r²SCAN with HSE06 band edges predicts that FeHf on amorphous Al2O3 (remark: a learned potential made the glass; doubtful) has a p-type Schottky barrier of 4.66 eV. r²SCAN with HSE06 band edges predicts that Ti₃Al/a-SiO₂ (remark: a learned potential made the glass; doubtful) has a p-type Schottky barrier of 5.28 eV.